crystal; system; theory; remark; result
gas-phase reaction InCl3 + HF → InFCl2 + HCl; -; ωB97M(2)//PBE0-D3(BJ); not checked against measurements; reaction enthalpy change, ΔH_rxn (298 K) 52.9 kJ/mol
the gas-phase reaction cyclo[C(CH2CH3)CH2CH2CH2CH] → cyclo[C(CH2CH3)CH2CH2CHCH] + H; -; PBE0-D3(BJ); not checked against measurements; "molar enthalpy of reaction at 298 K 332.0 kJ/mol; ΔS_reaction (T = 298 K, P = 1 bar) 117 J/(mol K)"
the gas-phase reaction BH2I → BH2 + I; -; r²SCAN-D4//PBE0-D3(BJ); not checked against measurements; molar enthalpy of reaction at 298 K 351.0 kJ/mol
gas-phase abstraction pathway from SiH3N(CH3)2 + OH to SiH3N(CH2)(CH3) + H2O; -; ωB97M-V//ωB97X-D3(BJ); -; "enthalpy change from reactants to products at 298 K -108.3 kJ/mol; reaction Gibbs energy ΔrG at 100 °C and 1 bar -114.7 kJ/mol; reaction Gibbs energy ΔrG at 200 °C and 1 bar -116.6 kJ/mol; reaction Gibbs energy ΔrG at 300 °C and 1 bar -118.6 kJ/mol; reaction Gibbs energy ΔrG at 400 °C and 1 bar -120.6 kJ/mol"
gas-phase reaction WF6 + N2H4 → W(NH2NH)F5 + HF; -; CCSD(T)//ωB97X-D3(BJ); the same calculation in ωB97M-V missed its lab check on transition metals' reaction enthalpies; enthalpy change from reactants to products at 298 K -3.4 kJ/mol
gas-phase reaction Hf(CH3O)3Cp + Si(O)(OSiH3)2 → Hf(OSi(OSiH3)2(cyclo[CHCHCHCHCH]))(CH3O)3; "second reactant: a molecular model of a silanone, which is an Si=O; surface modeled: silica"; PBE0-D3(BJ)//ωB97X-D3(BJ); not checked against measurements; enthalpy change from reactants to products at 298 K -251.1 kJ/mol
exchange reaction WO2Cl2(g) + AlH3(g) → WH(O)2Cl(g) + AlH2Cl(g); -; r²SCAN-D4//ωB97X-D3(BJ); not checked against measurements; enthalpy change from reactants to products at 298 K -28.9 kJ/mol
gas-phase reaction Ir(EtCp)(cod) → Ir(EtCp) + cod; cod: 1,5-cyclooctadiene; ωB97M-V//PBE0-D3(BJ); not checked against measurements; molar enthalpy of reaction at 298 K 489.3 kJ/mol
gas-phase reaction InMe2(NEtMe) → InHMe2 + MeN=CHMe; -; ωB97M(2)//PBE0-D3(BJ); not checked against measurements; reaction enthalpy change, ΔH_rxn (298 K) 95.6 kJ/mol
exchange reaction MoCl5(g) + AlH3(g) → MoHCl4(g) + AlH2Cl(g); -; r²SCAN-D4//ωB97X-D3(BJ); not checked against measurements; enthalpy change from reactants to products at 298 K -96.8 kJ/mol
gas-phase reaction ZnCl2 + HCOOH → Zn(HCOO)Cl + HCl; -; PBE0-D3(BJ)//ωB97X-D3(BJ); -; enthalpy change from reactants to products at 298 K 31.2 kJ/mol
gas-phase reaction Al(CH3)ClI → Al(CH3)I + Cl; -; CCSD(T)//PBE0-D3(BJ); not checked against measurements; molar enthalpy of reaction at 298 K 486.9 kJ/mol